First-principles data

At the transition-state theory on rev-vdW-DF2//r²SCAN+rVV10 (no better than guessing on published processes) level, the initial uptake of GeH4 with no inhibitor on bare Si0.5Ge0.5(100), with buckled dimers (p(2×2)) versus amorphous SiO2 with 4.1 OH per nm² (at 10 Pa precursor) (remark: this method missed its lab check on sticking probabilities; first steps on ideal surfaces, not a film's selectivity; one patch of a glass that a learned potential made; the limits are for a further step that takes 1 s or no time; the reference surface relaxed to a lower form; the slab has a lower form; this approach missed its lab check on selectivity; uptake on bare SiGe may be too low) shows a common logarithm of the uptake rate on the bare SiGe surface normalized to that on SiO$_2$ (lower limit, 400 °C) of 8.7, a common logarithm of the uptake rate on the bare SiGe surface normalized to that on SiO$_2$ (lower limit, 500 °C) of 6.0, a common logarithm of the uptake rate on the bare SiGe surface normalized to that on SiO$_2$ (lower limit, 600 °C) of 4.0, an upper limit at 400 °C of the common logarithm of the rate of uptake on the bare SiGe surface normalised to that on SiO$_2$ of 10.1, an upper limit at 500 °C of the common logarithm of the rate of uptake on the bare SiGe surface normalised to that on SiO$_2$ of 8.9 and an upper limit at 600 °C of the common logarithm of the rate of uptake on the bare SiGe surface normalised to that on SiO$_2$ of 7.9.